sapphire (Al2O3), Al-site Mo (Mo_Al), M_tot = 0 μ_B at q = -3, M_tot = 1 μ_B at q = -4, metastable state at q = -3 | r2SCAN meta-GGA (remark: a lower electronic state was found; an unsure charge correction; such barriers missed their lab check, and real ones can be far lower) | height of the crossing point above the initial-state minimum in the configuration coordinate diagram, electron capture at q = -3 0.05 eV | Marcus barrier for electron capture in charge state -3 0.05 eV
H elimination from adsorbed Pt(CH3)2(CO)2 to adsorbed Pt(CH2)(CH3)(CO)2 on Si-terminated PtSi(011) (lattice axes b < a < c) carrying 17.7 Pt/nm², 1.58 nm² of surface per periodic cell | RPBE//rev-vdW-DF2 (remark: the surface itself rearranges; only an estimate, as no saddle converged) | apparent activation energy relative to the gas-phase reactant -0.19 eV
α-cristobalite SiO2(101) with a single-silanol density of 4.9 nm⁻², band of the antisymmetric Ru-C stretch of C bonded to O and Ru (mixed with the torsion of OH bonded to Si; one mode per cell) at the reacting site after the step Ru(chd)(CO)3 → Ru(chd)(CO)2* + CO (chd = 1,3-cyclohexadiene), cell covering 1.6 square nanometres | r²SCAN+rVV10 (remark: the product may have lower forms) | average length of the bonds undergoing the stretching vibration 1.864 Å | longitudinal interatomic force constant (Cartesian IFC) of the bond 12.4 eV/Å² | share of the assigned vibration in the band 42 %
reaction Ir(C2H4)2(acac)* → Ir(CH3C(O)CC(CH3)O)(C2H4)2* + H* on Ir(211) precovered with 7.7 NH per nm², 1.82 nm² cell, acac: acetylacetonate | r²SCAN+rVV10//rev-vdW-DF2 (remark: the same calculation in rev-vdW-DF2 missed its lab check on clean surfaces' barriers; the barrier may be far too high, as the path may not begin at the reactant's lowest pose) | Ea from the adsorbed reactant 1.49 eV | apparent activation energy relative to the gas-phase reactant -0.28 eV
Ti substituting for Si at the Σ5 (210)[001] symmetric tilt grain boundary in fluorite NiSi2, substituting for Si 0.3 Å from the boundary plane, one solute atom per 1.30 nm² | r2SCAN meta-GGA (remark: not checked against measurements; the solute relaxes over 1 Å off that site) | E_seg relative to a substitutional site in bulk NiSi2 (negative if bound) -0.57 eV
interstitial O near the interface of amorphous HfO2 on amorphous InGa3Zn2O8, 1.0 Å into the amorphous InGa3Zn2O8 from interface 2, bonded to 1 Hf + 1 In + 2 O at charge +2, bonded to 2 Hf + 1 In at charge -2 | HSE06 hybrid DFT (remark: one site in one model) | integrated spin density in charge state 0 0.00 μ_B | closest-neighbor bond length of the O atom, to another O, charge state 0 1.426 Å | Q(O) from IAO analysis, charge state 0 -0.45 e
ferroelectric LiNbO3 [R3c], Ir on Li's site | r2SCAN meta-GGA | Bader charge on Ir for defect charge state q = +6 2.40 e | Bader charge on Ir for defect charge state q = +5 2.28 e | Bader charge on Ir for defect charge state q = +4 2.07 e | Bader charge on Ir for defect charge state q = +3 1.80 e | Bader charge on Ir for defect charge state q = +2 1.47 e | Bader charge on Ir for defect charge state q = -2 0.11 e
reaction Ru(C6H6)(chd)(g) + 31/3 O3(g) → Ru(s) + 12 CO2(g) + 7 H2O(g), chd: 1,3-cyclohexadiene | ωB97M-V with measured sublimation enthalpies (remark: this method missed its lab check) | ΔH_298K for the reaction -87.66 eV
clean (100) surface of copper, surface Cu atom (bonded to 8 Cu, and to C of the adsorbate; 0.1 Å above the adsorbate-free surface's top heavy atom) beside intact adsorbed hexafluoroacetylacetone (enol), coverage 0.99 × 10¹⁴ cm⁻² | r²SCAN+rVV10 | Cu-Cu bond length (min) 2.48 Å | longest Cu-Cu bond distance 2.62 Å | Cu–C(ads) bond length 2.00 Å
fluorinated monoclinic HfO2(001), with 7.6 bridging F per nm², surface Hf atom (bonded to 4 O, 2 F and H; 1.1 Å below the adsorbate-free surface's top heavy atom) beside intact adsorbed GeH4, coverage 0.95 per nm² | r²SCAN ΔSCF on r²SCAN+rVV10 geometries (remark: its lab check passed, but had no case like this; one of several forms of this termination; the surface is metastable, as it has a lower form; its calibration, in a metal, may not carry over; less sure for a transition metal in a compound) | EB(Hf 4f7/2) (adsorbate-free surface E_vac = 0, calibrated to one experimental line) 22.69 eV
amorphous In-Ga-Zn oxide (In:Ga:Zn = 1:3:6), Ga atom (bonded to 4 O; 2.88 Å from the defect) at interstitial H (charge +1; as a hydroxyl; nearest metals Zn at 2.3 Å, Zn at 2.4 Å, Ga at 2.5 Å, Zn at 2.6 Å and Ga at 2.7 Å) | r2SCAN meta-GGA (remark: not checked against measurements; a learned potential made the glass; without the cell's charged background, about 0.2 eV higher per unit of positive charge; with the core hole its sign may differ) | initial-state ΔBE(Ga 1s) vs. the Ga mean in the defect-free film 0.18 eV | initial-state chemical shift of the Ga 1s XPS binding energy from the same atom's defect-free value 0.10 eV
HfB2 [P6/mmm], interstitial Ir | optB86b-vdW on r²SCAN geometries (remark: not checked against measurements; may not be converged with the cell's size; it pushes an atom of B off its site) | E_sol(Ir) vs. bulk Ir 8.47 eV
SiH2I on Si-precovered (11.8 nm⁻²), Si-terminated TaSi2(10-12), 1.53 nm² of surface per periodic cell | r²SCAN+rVV10//rev-vdW-DF2 (remark: the same calculation in rev-vdW-DF2 missed its lab check on clean surfaces) | E_form (ref. SiH4(g), HI(g), H2(g)) -1.89 eV | weakening of adsorption relative to the clean surface (positive if weaker) -0.03 eV
unsupported MgO(100) film (NaCl structure, Fm-3m, 7 cation layers), 1 Ba_Mg in a bare 3×3 cell of 79 Å², dopants in the first subsurface cation layer | one-shot HSE06 on r²SCAN+rVV10 orbitals and geometries (remark: not checked against measurements) | solution energy (taking up rock-salt BaO and giving off rock-salt MgO) 5.077 eV per Ba
bare monoclinic-phase ZrO2 (-111) substrate, C atom (in C5H7O2; bonded to O and 2 C; one of 2 alike) of reacted acetylacetone (enol) (split into C5H7O2 (on Zr) and H (on O)), coverage 0.75 × 10¹⁴ cm⁻² | r²SCAN ΔSCF on r²SCAN+rVV10 geometries (remark: not checked against measurements; other products may be lower) | core-electron binding-energy shift of C 1s relative to C bonded to O and 2 C in Hacac vapour, C–O 1.25 Å, C–C 1.43 to 1.50 Å -0.72 eV | initial-state part of the C 1s shift (relative to C bonded to O and 2 C in gaseous Hacac, C-O 1.25 Å, C-C 1.43 to 1.50 Å) 0.70 eV | final-state (screening) part of the C 1s shift (relative to C bonded to O and 2 C in gaseous Hacac, C-O 1.25 Å, C-C 1.43 to 1.50 Å) -1.42 eV
the gas-phase dissociative electron attachment e⁻ + Zr(OMe)4(OMe2) → Zr(OMe)4⁻ + Me2O | PBE0-D3(BJ)//ωB97X-D3(BJ) (remark: not checked against measurements) | 0 K thermochemical threshold energy 0.86 eV
missing O atom with H added, near the boundary of amorphous HfO2 on amorphous SiO2, in the amorphous SiO2, 0.8 Å away from interface 1 | HSE06 hybrid DFT (remark: one site in one model; a nearby site is lower; a lower state of another sort isn't counted; includes a wider rearrangement of the stack; an unsure charge correction; not checked against measurements) | binding energy with respect to atomic H (positive = exothermic binding) at EF = EC of amorphous HfO2 2.86 eV
otherwise H-covered 3C-SiC(001)-2×1, reaction C2H2(g) → C2H2* (addition to dangling bonds; one C atom bonds to the bare site) at a bare Si atom, a neighbouring Si bears H, 1.52 nm² cell | transition-state theory on r²SCAN+rVV10 (remark: this method missed its lab check on barriers) | log rate (base 10, s⁻¹ per free site) with the gas at 1 Torr as the initial state, at 1100 °C 4.1 | log rate (base 10, s⁻¹ per free site) with the gas at 1 Torr as the initial state, at 1350 °C 4.1 | log rate (base 10, s⁻¹ per free site) with the gas at 1 Torr as the initial state, at 1600 °C 4.2
Hf0.5Zr0.5O2:Gd (Pca2₁, 12.5% cation-site substitution, 3.12% of O sites vacant for charge balance), (111) film, +2% biaxial strain, Hf14Zr14Gd4O62 SQS cell, homogeneous polarization switching via Pbcm with O crossing the cation planes | r²SCAN+rVV10 (remark: the polar phase is strongly distorted) | mean anion travel with respect to the cation sublattice 0.830 Å | effective charge of an anion over its travel -2.01 e
zinc blende InP [No. 216], Si-Cd pair (Si_In–Cd_In), Cs-symmetric defect, net charge 0 | HSE06 at r²SCAN's lattice (remark: further local modes may be missing) | mean Si–P distance over 4 neighbors of the defect Si atom in a 64-site cell with one k-point 2.312 Å
hexagonal GeO2, Y-F pair (Y_Ge–F_O), q = -2 | r2SCAN meta-GGA | 3-atom average of the O net atomic charge (Bader) at 3.5 Å from the defect center -1.26 e | net atomic charge from Bader analysis for one Ge atom 3.7 Å from the center of the defect 2.48 e | net atomic charge from Bader analysis for one Ge atom 3.9 Å from the center of the defect 2.51 e | net atomic charge from Bader analysis for one O atom 3.9 Å from the center of the defect -1.26 e | net atomic charge from Bader analysis for one Ge atom 4.4 Å from the center of the defect 2.49 e
rutile SnO2 [P42/mnm], S on O's site, charge +1, spin 1/2, about C2v symmetry, nucleus: Sn with 6 O at 2.06 to 2.10 Å, 3.75 Å from the atom with the most spin, mean of 2 alike | HSE06 hybrid DFT (remark: this charge is never the stable one) | spin density integrated over the atom's Voronoi cell -0.001 electrons
gas-phase abstraction reaction of O atoms with SiH2I2 to give SiHI2 and OH | ωB97X-D3(BJ) | R_Si–H (reacting bond in reactant 1) 1.48 Å | MBO(Si–H) for the reacting bond in the first reactant 0.94 | q(Si) (Hirshfeld, reactant 1) 0.24 e
aqueous-phase reaction of OH⁻ with SiF3-SiH(SiH3)2 (Si cluster model) that breaks the Si-Si bond, extra explicit waters: 3, etchant: 1 M, mechanism: associative | r²SCAN-D4/SMD//B3LYP-D4 (remark: this method missed its lab check; no saddle was found, so a constrained structure stands in for it) | G(TS1) − G(separated reactants) for Si–O bond formation with H transfer at 25 °C 30.4 kJ mol⁻¹